{"compound": "wurtzite GaN with Be on 8.33% of the cation sites and Hf on 8.33% of the cation sites", "system": "stress-free, one quasi-random Ga40Be4Hf4N48 cell", "method": "r2SCAN meta-GGA", "remark": "not checked against measurements", "static dielectric constant perpendicular to c at fixed strain": 10.24, "ε_33^S (static)": 11.99}
{"compound": "wurtzite GaN with Ca on 4.17% of the cation sites and Ge on 4.17% of the cation sites", "system": "stress-free, one quasi-random Ga44Ca2Ge2N48 cell", "method": "r2SCAN+rVV10", "remark": "not checked against measurements", "static dielectric constant perpendicular to c at fixed strain": 9.75, "ε_33^S (static)": 10.74}